{"compound": "Mg8PtSi2", "space_group": "C2/m", "method": "DFT-r2SCAN", "mean interband ε2 from 800 to 2500 nm": 34}